Relaxed structures from a DFT study of O on P's site at the P core of the 90° Shockley partial in InP (F-43m)

They can include metastable forms and reference structures, such as a clean host or a free molecule. Learned potentials proposed many of the starting structures, and made any amorphous part.

The defect in the dipole's cell (In288OP287, charge +1), relaxed in r2SCAN:
576
Lattice="20.4103 -20.5032 0.021 22.9027 20.5032 -0.0398 0 0 16.707" pbc="T T T"
P 11.399 -10.666 0.014
P 21.135 -7.26 0.001
P 28.303 -7.26 0.003
In 8.952 -6.362 0.016
In 23.544 -6.395 -0.001
In 30.705 -6.433 0.025
P 30.783 -3.865 0.011
P 37.699 -3.942 -0.005
P 8.851 -3.809 0.015
In 3.967 -2.972 0.007
In 18.928 -2.988 -0.004
P 19.365 -0.453 -0.009
In 1.107 0.427 0.002
In 8.184 0.409 0.034
P 36.877 2.929 -0.007
P 22.072 2.99 -0.01
In 17.374 3.895 -0.005
In 24.483 3.87 -0.014
P 17.442 6.439 0.004
P 24.598 6.428 -0.004
P 31.877 6.364 0.037
In 19.83 7.273 -0.003
In 27.019 7.269 0.001
In 34.304 7.253 -0.008
P 12.672 9.79 -0.02
P 19.856 9.824 -0.003
P 27.05 9.829 -0.003
In 15.071 10.619 0.02
In 29.47 10.691 0.007
P 22.195 13.245 -0.022
P 29.439 13.251 -0.014
In 17.401 14.015 -0.008
In 24.595 14.112 -0.019
P 3.532 -0.439 0.066
In 31.863 3.784 0.112
P 15.017 13.167 0.084
In 14.543 0.591 0.195
In 33.186 -3.093 0.293
P 33.936 -0.621 0.906
In 12.053 0.595 1.462
P 36.011 -0.638 1.744
P 12.752 -3.718 1.927
In 12.672 -6.296 2.029
P 30.049 -0.493 2.005
In 40.845 0.436 2.038
In 25.385 0.453 1.991
P 11.424 3.039 2.012
In 6.757 3.899 2.031
In 13.786 3.939 2.046
In 9.068 7.283 2.029
In 23.228 17.512 2.049
P 22.841 20.054 2.046
P 17.621 -17.517 2.088
In 20.032 -16.651 2.094
P 19.911 -14.097 2.092
P 27.085 -14.057 2.066
In 15.027 -13.266 2.098
In 22.318 -13.241 2.09
P 15.023 -10.686 2.093
P 22.285 -10.682 2.087
P 29.465 -10.677 2.076
In 31.881 -9.903 2.087
In 10.211 -9.76 2.116
In 17.455 -9.825 2.094
In 24.685 -9.818 2.088
P 31.854 -7.364 2.092
P 17.512 -7.258 2.099
P 24.719 -7.26 2.086
P 10.229 -7.175 2.102
In 19.941 -6.405 2.092
In 27.117 -6.411 2.085
P 5.223 -3.812 2.106
P 20.097 -3.844 2.096
P 27.221 -3.847 2.075
In 36.522 -3.152 2.102
In 22.521 -2.966 2.079
In 29.621 -3.036 2.093
In 7.648 -2.909 2.141
In 15.28 -2.929 2.058
P 15.905 -0.442 2.116
P 22.947 -0.424 2.057
In 4.784 0.435 2.131
In 18.278 0.421 2.106
P 4.392 2.98 2.07
P 18.506 2.98 2.082
P 25.706 3.002 2.062
In 35.543 3.719 2.079
In 20.896 3.849 2.082
In 28.161 3.827 2.073
P 35.502 6.317 2.068
P 21.006 6.408 2.085
P 28.241 6.396 2.082
P 13.842 6.474 2.081
In 30.676 7.243 2.132
In 16.246 7.257 2.093
In 23.399 7.287 2.084
P 16.262 9.803 2.115
P 23.433 9.846 2.082
P 30.699 9.824 2.096
In 18.649 10.658 2.093
In 25.843 10.705 2.082
P 18.594 13.207 2.094
P 25.815 13.263 2.072
In 20.977 14.077 2.076
In 28.232 14.135 2.077
P 20.845 16.63 2.057
In 34.236 -6.549 2.223
P 7.236 -0.373 2.253
P 33.028 2.887 2.251
P 34.173 -4.01 2.411
In 32.353 0.417 2.65
P 12.318 -0.418 3.854
In 28.829 0.432 4.039
In 37.09 0.419 3.992
In 11.646 -2.883 4.088
P 39.569 -0.457 4.059
P 26.439 -0.417 4.139
P 14.922 2.971 4.119
P 36.848 2.964 4.147
P 7.876 3.107 4.142
In 39.287 3.837 4.128
In 10.267 3.939 4.112
P 10.26 6.482 4.12
P 24.44 16.65 4.142
In 19.647 17.503 4.143
P 21.227 -17.52 4.181
In 23.628 -16.659 4.183
P 16.274 -14.107 4.178
P 23.507 -14.105 4.178
In 18.696 -13.247 4.178
In 25.902 -13.25 4.172
P 11.403 -10.678 4.203
P 18.672 -10.687 4.176
P 25.858 -10.696 4.172
In 28.256 -9.869 4.165
In 13.823 -9.767 4.176
In 21.088 -9.83 4.176
P 21.138 -7.27 4.175
P 28.249 -7.325 4.172
P 13.855 -7.183 4.152
In 30.663 -6.595 4.184
In 16.308 -6.366 4.183
In 23.543 -6.398 4.172
In 9.032 -6.232 4.194
P 30.642 -4.069 4.163
P 37.709 -3.915 4.208
P 16.429 -3.802 4.19
P 23.685 -3.839 4.168
P 9.066 -3.629 4.199
In 3.941 -2.984 4.183
In 18.897 -2.967 4.178
In 26.087 -2.97 4.165
P 3.537 -0.445 4.173
P 19.363 -0.435 4.234
In 1.133 0.434 4.151
In 14.715 0.398 4.193
In 21.791 0.435 4.176
P 22.087 2.989 4.164
P 29.351 2.953 4.187
In 17.309 3.825 4.161
In 24.499 3.862 4.154
P 17.409 6.385 4.18
P 24.615 6.427 4.162
P 31.874 6.355 4.246
In 19.8 7.24 4.171
In 34.307 7.238 4.165
In 12.656 7.287 4.169
In 27.035 7.284 4.165
P 12.665 9.827 4.179
P 19.842 9.797 4.184
P 27.076 9.852 4.163
In 15.08 10.608 4.223
In 22.226 10.678 4.202
In 29.5 10.739 4.177
P 22.186 13.228 4.17
P 29.508 13.317 4.159
In 17.404 14.033 4.192
In 24.584 14.1 4.155
In 31.847 3.775 4.335
P 15.038 13.147 4.269
In 8.359 0.59 4.382
In 32.929 -3.128 4.487
P 32.255 -0.636 5.126
In 10.844 0.588 5.654
P 30.176 -0.63 5.947
P 36.123 -0.506 6.137
In 40.818 0.431 6.145
In 29.585 -3.126 6.237
P 11.433 3.037 6.176
In 20.885 3.838 6.243
In 13.823 3.855 6.223
In 28.125 3.859 6.249
P 13.839 6.414 6.239
In 9.066 7.276 6.22
In 23.4 7.265 6.241
In 25.847 10.688 6.243
P 25.802 13.244 6.243
In 28.216 14.111 6.236
P 20.846 16.614 6.241
In 23.22 17.521 6.224
P 22.846 20.067 6.192
P 17.598 -17.521 6.26
In 20.018 -16.661 6.266
P 19.901 -14.104 6.269
P 27.082 -14.067 6.274
In 22.311 -13.25 6.268
In 15.071 -13.223 6.268
P 15.047 -10.656 6.256
P 22.277 -10.691 6.266
P 29.454 -10.678 6.258
In 31.859 -9.88 6.285
In 10.193 -9.766 6.292
In 17.476 -9.814 6.264
In 24.677 -9.828 6.258
P 17.528 -7.254 6.257
P 24.707 -7.272 6.262
P 31.846 -7.339 6.298
P 10.221 -7.181 6.281
In 19.952 -6.402 6.262
In 27.108 -6.446 6.263
In 12.667 -6.301 6.265
P 27.19 -3.888 6.261
P 5.2 -3.843 6.262
P 20.105 -3.844 6.257
P 12.738 -3.717 6.271
In 36.506 -3.054 6.275
In 22.527 -2.97 6.26
In 7.613 -2.919 6.262
In 15.246 -2.914 6.301
P 6.99 -0.434 6.314
P 22.954 -0.426 6.266
In 4.622 0.425 6.298
In 18.119 0.428 6.306
In 25.352 0.49 6.258
P 4.38 2.982 6.258
P 18.484 2.976 6.254
P 25.673 3.047 6.277
In 35.638 3.842 6.277
In 6.756 3.885 6.259
P 21.001 6.4 6.257
P 28.229 6.42 6.263
P 35.555 6.403 6.253
In 16.232 7.243 6.269
In 30.662 7.271 6.311
P 16.287 9.793 6.315
P 23.444 9.821 6.329
P 30.661 9.844 6.293
In 18.69 10.644 6.291
P 18.604 13.189 6.279
In 20.99 14.045 6.273
In 34.237 -6.533 6.367
P 15.659 -0.377 6.416
P 33.217 2.939 6.432
P 34.191 -3.989 6.486
In 33.844 0.462 6.822
P 10.57 -0.439 8.03
In 29.131 0.437 8.191
In 37.361 0.4 8.169
In 25.894 -13.201 8.346
P 25.874 -10.651 8.349
In 28.279 -9.819 8.345
P 13.891 -7.23 8.328
P 16.485 -3.84 8.345
P 23.695 -3.832 8.349
In 26.1 -2.951 8.342
In 11.266 -2.906 8.262
P 39.747 -0.461 8.278
P 19.366 -0.444 8.346
P 26.641 -0.418 8.262
In 21.767 0.451 8.333
P 36.877 2.932 8.345
P 7.932 2.976 8.325
P 22.072 3.01 8.343
P 29.392 2.979 8.311
P 15.004 3.106 8.336
In 10.291 3.891 8.275
In 17.379 3.895 8.348
In 39.291 3.852 8.324
P 10.254 6.44 8.301
In 12.655 7.245 8.325
In 19.824 7.271 8.343
In 34.308 7.251 8.347
P 12.655 9.788 8.337
P 29.422 13.243 8.339
In 24.588 14.115 8.325
P 24.451 16.661 8.314
In 19.638 17.487 8.318
P 21.216 -17.524 8.356
In 23.613 -16.658 8.361
P 16.279 -14.093 8.361
P 23.51 -14.099 8.356
In 18.701 -13.238 8.36
P 11.406 -10.669 8.377
P 18.673 -10.676 8.357
In 13.837 -9.799 8.352
In 21.09 -9.822 8.355
P 21.137 -7.26 8.356
P 28.302 -7.262 8.354
In 8.943 -6.369 8.372
In 16.333 -6.394 8.35
In 23.546 -6.396 8.353
In 30.702 -6.433 8.375
P 30.782 -3.865 8.362
P 37.693 -3.934 8.353
P 8.843 -3.816 8.368
In 3.963 -2.981 8.358
In 18.93 -2.982 8.352
P 3.528 -0.446 8.419
In 1.105 0.425 8.354
In 8.179 0.399 8.392
In 24.469 3.918 8.369
P 17.441 6.44 8.359
P 31.882 6.36 8.393
P 24.579 6.509 8.38
In 27.026 7.264 8.352
P 19.912 9.819 8.412
P 26.964 9.821 8.382
In 15.047 10.624 8.382
In 29.421 10.688 8.39
P 15.006 13.171 8.442
P 22.215 13.184 8.391
In 17.387 14.024 8.352
In 14.546 0.592 8.548
In 31.869 3.78 8.467
In 22.332 10.622 8.506
In 33.184 -3.09 8.642
P 33.934 -0.618 9.256
In 12.054 0.593 9.815
P 36.007 -0.631 10.096
P 12.753 -3.718 10.28
In 25.385 0.461 10.344
P 17.622 -17.511 10.442
In 20.034 -16.65 10.447
P 19.911 -14.096 10.446
P 27.082 -14.061 10.419
In 22.319 -13.241 10.444
P 15.031 -10.687 10.446
P 22.286 -10.683 10.441
P 29.452 -10.679 10.43
In 31.863 -9.902 10.441
In 17.461 -9.823 10.448
In 24.686 -9.82 10.441
P 31.844 -7.363 10.446
P 24.721 -7.263 10.439
In 19.943 -6.403 10.445
In 27.119 -6.418 10.438
In 12.671 -6.296 10.383
P 27.226 -3.856 10.429
P 20.099 -3.84 10.45
In 22.523 -2.963 10.433
In 29.623 -3.04 10.447
In 15.284 -2.922 10.411
P 30.053 -0.497 10.359
P 22.948 -0.418 10.411
In 40.845 0.445 10.392
P 4.389 2.975 10.423
P 11.426 3.037 10.365
P 18.533 3.012 10.436
P 25.708 3.017 10.415
In 35.546 3.719 10.433
In 28.169 3.827 10.426
In 6.754 3.895 10.384
In 13.787 3.939 10.4
In 20.928 3.897 10.436
P 35.507 6.316 10.422
P 28.242 6.395 10.436
P 13.84 6.474 10.434
P 21.043 6.491 10.439
In 9.064 7.281 10.382
In 16.242 7.258 10.446
In 23.403 7.487 10.438
O 23.427 9.841 10.436
P 30.686 9.817 10.449
In 25.647 10.634 10.436
In 18.626 10.662 10.448
P 18.586 13.211 10.448
P 25.744 13.199 10.425
In 20.966 14.091 10.428
In 28.194 14.083 10.43
P 20.839 16.638 10.41
In 23.224 17.513 10.402
P 22.839 20.055 10.4
In 15.031 -13.266 10.451
In 10.204 -9.761 10.469
P 17.516 -7.256 10.452
P 10.225 -7.178 10.455
P 5.196 -3.853 10.46
In 36.513 -3.144 10.456
In 7.628 -2.935 10.494
P 15.915 -0.431 10.469
In 4.777 0.43 10.484
In 18.289 0.443 10.46
In 30.679 7.235 10.486
P 16.247 9.804 10.469
In 34.223 -6.542 10.577
P 7.224 -0.394 10.606
P 33.034 2.884 10.605
P 34.166 -4.004 10.764
In 32.355 0.415 11.005
P 12.32 -0.42 12.206
In 37.085 0.423 12.346
In 11.643 -2.886 12.439
P 39.565 -0.445 12.411
In 28.833 0.429 12.39
In 22.32 10.607 12.361
P 21.226 -17.522 12.535
In 23.627 -16.66 12.536
P 16.275 -14.106 12.533
P 23.505 -14.106 12.532
In 25.901 -13.251 12.525
In 18.697 -13.247 12.532
P 11.41 -10.68 12.546
P 18.675 -10.687 12.531
P 25.855 -10.698 12.528
In 28.253 -9.871 12.523
In 13.828 -9.767 12.525
In 21.09 -9.83 12.53
P 21.14 -7.27 12.528
P 28.248 -7.327 12.528
P 13.857 -7.183 12.504
In 30.66 -6.595 12.541
In 16.31 -6.363 12.535
In 23.544 -6.4 12.525
In 9.023 -6.239 12.544
P 30.642 -4.07 12.52
P 16.431 -3.799 12.542
P 23.687 -3.841 12.519
In 3.938 -2.991 12.54
In 18.899 -2.961 12.53
In 26.09 -2.977 12.515
P 3.534 -0.452 12.528
P 26.445 -0.425 12.481
In 1.131 0.432 12.506
In 14.717 0.398 12.546
In 21.792 0.446 12.526
P 14.926 2.972 12.471
P 22.088 3.008 12.518
P 29.358 2.95 12.537
P 36.848 2.967 12.503
P 7.874 3.098 12.492
In 17.314 3.826 12.516
In 39.288 3.837 12.484
In 10.264 3.936 12.463
In 24.485 3.909 12.478
P 17.408 6.387 12.532
P 10.256 6.48 12.472
P 24.595 6.508 12.486
In 19.795 7.24 12.53
In 34.31 7.236 12.517
In 12.652 7.285 12.522
In 27.041 7.279 12.522
P 12.647 9.826 12.529
P 19.899 9.793 12.476
P 26.992 9.844 12.485
In 29.452 10.736 12.501
P 22.207 13.169 12.463
P 29.49 13.309 12.511
In 17.389 14.043 12.539
In 24.577 14.104 12.519
P 24.434 16.648 12.496
In 19.638 17.52 12.49
P 37.703 -3.907 12.557
P 9.057 -3.636 12.55
P 19.365 -0.426 12.586
P 31.878 6.351 12.598
In 15.055 10.611 12.568
P 15.026 13.15 12.618
In 8.356 0.578 12.731
In 31.853 3.771 12.688
In 32.927 -3.127 12.845
P 32.255 -0.636 13.483
In 10.845 0.587 14.003
P 30.175 -0.63 14.303
P 36.123 -0.507 14.491
In 40.818 0.431 14.501
P 11.431 3.037 14.526
P 23.444 9.821 14.535
P 22.846 20.067 14.548
P 17.598 -17.521 14.616
In 20.018 -16.662 14.621
P 19.901 -14.104 14.624
P 27.082 -14.067 14.627
In 22.311 -13.25 14.622
In 15.071 -13.223 14.622
P 15.047 -10.656 14.609
P 22.277 -10.691 14.621
P 29.454 -10.679 14.615
In 31.859 -9.88 14.644
In 10.193 -9.766 14.624
In 17.476 -9.814 14.617
In 24.677 -9.828 14.614
P 17.528 -7.254 14.609
P 24.707 -7.272 14.617
P 10.221 -7.181 14.629
In 19.952 -6.402 14.614
In 27.108 -6.445 14.619
In 12.666 -6.3 14.615
P 27.19 -3.888 14.615
P 5.2 -3.843 14.617
P 20.105 -3.844 14.606
P 12.738 -3.717 14.621
In 29.585 -3.125 14.593
In 36.506 -3.054 14.631
In 22.527 -2.969 14.608
In 7.614 -2.92 14.618
P 22.954 -0.426 14.611
In 4.623 0.425 14.65
In 25.352 0.49 14.587
P 4.381 2.982 14.61
P 18.484 2.976 14.609
P 25.674 3.048 14.584
In 20.885 3.838 14.608
In 35.638 3.842 14.634
In 6.756 3.885 14.608
In 13.822 3.855 14.574
In 28.125 3.859 14.594
P 13.839 6.413 14.59
P 21 6.4 14.612
P 28.229 6.42 14.616
P 35.554 6.402 14.608
In 16.232 7.242 14.624
In 9.066 7.276 14.574
In 23.399 7.265 14.615
P 16.287 9.792 14.633
P 30.661 9.844 14.603
In 18.689 10.643 14.594
In 25.848 10.687 14.617
P 18.603 13.189 14.607
P 25.802 13.243 14.598
In 20.99 14.044 14.577
In 28.216 14.111 14.599
P 20.846 16.613 14.563
In 23.221 17.521 14.584
P 31.846 -7.339 14.654
In 34.237 -6.533 14.723
In 15.246 -2.913 14.653
P 6.99 -0.434 14.67
In 18.119 0.428 14.662
In 30.662 7.271 14.658
P 34.191 -3.99 14.841
P 15.659 -0.376 14.77
P 33.217 2.938 14.788
In 33.844 0.461 15.18
P 10.573 -0.435 16.381
In 29.126 0.44 16.544
In 37.365 0.395 16.523
In 11.271 -2.902 16.613
P 39.75 -0.474 16.63
P 26.635 -0.41 16.604
In 10.294 3.894 16.627
P 21.217 -17.523 16.71
In 23.615 -16.657 16.714
P 16.277 -14.093 16.716
P 23.511 -14.098 16.71
In 18.699 -13.238 16.714
In 25.895 -13.2 16.7
P 18.67 -10.676 16.712
P 25.877 -10.65 16.704
In 13.831 -9.8 16.702
In 21.087 -9.822 16.709
In 28.282 -9.817 16.703
P 13.888 -7.23 16.679
In 16.331 -6.397 16.702
P 16.482 -3.843 16.698
P 23.693 -3.83 16.7
In 26.097 -2.945 16.692
In 21.766 0.44 16.682
P 7.933 2.983 16.675
P 29.386 2.983 16.662
P 15 3.104 16.688
In 39.29 3.851 16.679
P 10.257 6.442 16.654
In 12.659 7.246 16.678
In 22.241 10.694 16.665
P 24.458 16.663 16.668
In 19.648 17.469 16.665
